Crystal; Symmetry; System; Theory; Remark; Dipolar hyperfine constant T for ⁴⁷Ti (A∥ = a_iso + 2T) [MHz]
hafnium zirconate (HfZrO₄); Pc; Al_Hf–Ti_Hf complex, polar orthorhombic phase, Hf and Zr in alternate (001) planes, charge -2, spin 1/2, about C1 symmetry, nucleus: Ti with 6 O at 1.98 to 2.19 Å, part of the defect and with the most spin; PBEsol on HSE06 geometries; "transition-metal guests' couplings missed their lab check; the orbital term is left out, and may be large"; 13.4
monoclinic hafnium(IV) oxide; P2₁/c; S_O–Ti_Hf complex, charge -2, spin 1, on the O site with 3 Hf at a mean 2.08 Å, about C1 symmetry, nucleus: Ti with 6 O at 2.16 to 2.31 Å and 1 S at 2.33 Å, part of the defect and with the most spin; r2SCAN on HSE06 geometries; "transition-metal guests' couplings missed their lab check; the orbital term is left out, and may be large; in a test radical the isotropic part was over 25% off the all-electron value"; -2.58
hafnon (hafnium(IV) silicate); -; Ti_Hf–Va_O complex, charge -2, spin 1, about Cs symmetry, nucleus: Ti with 6 O at 2.21 to 2.55 Å, part of the defect and with the most spin; HSE06; "transition-metal guests' couplings missed their lab check; the orbital term is left out, and may be large"; -5.93